Simulation summary

Crystal & Space group & Case & Theory & Remark & Result \\
\hline
orthorhombic Zn$_{3}$Y & Pnma & after r2SCAN structural relaxation, unit cell with b < a < c & LAK + Boltzmann transport with a constant mean free path & the same calculation in r2SCAN missed its lab check & apparent carrier density from the size of the mean Hall coefficient at 295 K 1.91 ×10²² cm⁻³; Hall mobility at 295 K per nm of mean free path 1.87 cm²/(V s) \\
antifluorite diiridium phosphide & - & r2SCAN-relaxed structure & r2SCAN + spin-orbit coupling + Boltzmann transport with a constant mean free path & the same calculation in r2SCAN missed its lab check; the lattice has imaginary phonons at 295 K in one or more functionals & apparent carrier density from the size of the mean Hall coefficient at 295 K 2.68 ×10²² cm⁻³; Hall mobility at 295 K per nm of mean free path 2.47 cm²/(V s) \\
trigonal LaGeI & P$\bar{3}$m1 & r2SCAN-relaxed structure & r2SCAN + Boltzmann transport with a constant mean free path & this method missed its lab check; without dispersion, so weakly bound layers or chains may lie too far apart; so anisotropic that a polycrystal's value can lie far from the mean; numerically unsure, as it hardly conducts in one direction & apparent carrier density from the size of the mean Hall coefficient at 295 K 0.237 ×10²² cm⁻³ \\
orthorhombic Ni$_{4}$Ca$_{4}$Ge$_{3}$ & Cmcm & r2SCAN-optimized geometry with lattice parameters a < b < c & LAK + Boltzmann transport with a constant mean free path & the same calculation in r2SCAN missed its lab check; so anisotropic that a polycrystal's value can lie far from the mean & apparent carrier density from the size of the mean Hall coefficient at 295 K 0.923 ×10²² cm⁻³; Hall mobility at 295 K per nm of mean free path 3.17 cm²/(V s) \\
Y3Ge5 & Fdd2 & r2SCAN structure, axes a < c < b & LAK + Boltzmann transport with a constant mean free path & the same calculation in r2SCAN missed its lab check; so anisotropic that a polycrystal's value can lie far from the mean & apparent carrier density from the size of the mean Hall coefficient at 295 K 1.02 ×10²² cm⁻³; Hall mobility at 295 K per nm of mean free path 2.02 cm²/(V s) \\
α-Be$_{17}$Ti$_{2}$ & - & r2SCAN-relaxed structure & r2SCAN + Boltzmann transport with a constant mean free path & this method missed its lab check & apparent carrier density from the size of the mean Hall coefficient at 295 K 2.10 ×10²² cm⁻³; Hall mobility at 295 K per nm of mean free path 1.70 cm²/(V s) \\
Lu5Ge3C & P63/mcm & r2SCAN structure & r2SCAN + spin-orbit coupling + Boltzmann transport with a constant mean free path & the same calculation in r2SCAN missed its lab check; so anisotropic that a polycrystal's value can lie far from the mean & apparent carrier density from the size of the mean Hall coefficient at 295 K 2.98 ×10²² cm⁻³; Hall mobility at 295 K per nm of mean free path 0.749 cm²/(V s) \\
Nb3Ga2 & P4/mbm & r2SCAN structure & HSE06 + Boltzmann transport with a constant mean free path & the same calculation in r2SCAN missed its lab check; so anisotropic that a polycrystal's value can lie far from the mean & apparent carrier density from the size of the mean Hall coefficient at 295 K 2.13 ×10²² cm⁻³; Hall mobility at 295 K per nm of mean free path 1.57 cm²/(V s) \\
Ta3Ga2 & P4/mbm & r2SCAN structure & PBEsol + Boltzmann transport with a constant mean free path & the same calculation in r2SCAN missed its lab check; so anisotropic that a polycrystal's value can lie far from the mean & apparent carrier density from the size of the mean Hall coefficient at 295 K 2.47 ×10²² cm⁻³; Hall mobility at 295 K per nm of mean free path 1.35 cm²/(V s) \\
tetragonal InCu$_{2}$Lu$_{2}$ & P4/mbm & r2SCAN-relaxed structure & LAK + Boltzmann transport with a constant mean free path & the same calculation in r2SCAN missed its lab check; so anisotropic that a polycrystal's value can lie far from the mean & apparent carrier density from the size of the mean Hall coefficient at 295 K 3.77 ×10²² cm⁻³; Hall mobility at 295 K per nm of mean free path 1.33 cm²/(V s) \\
tetragonal SnNi$_{2}$Hf$_{2}$ & P4/mbm & r2SCAN-relaxed structure & r2SCAN + Boltzmann transport with a constant mean free path & this method missed its lab check; so anisotropic that a polycrystal's value can lie far from the mean & apparent carrier density from the size of the mean Hall coefficient at 295 K 1.66 ×10²² cm⁻³; Hall mobility at 295 K per nm of mean free path 2.21 cm²/(V s) \\
orthorhombic Rh$_{2}$CaB$_{2}$ & Fddd & r2SCAN-optimized geometry with lattice parameters a < b < c & LAK + Boltzmann transport with a constant mean free path & the same calculation in r2SCAN missed its lab check & apparent carrier density from the size of the mean Hall coefficient at 295 K 0.997 ×10²² cm⁻³; Hall mobility at 295 K per nm of mean free path 1.53 cm²/(V s) \\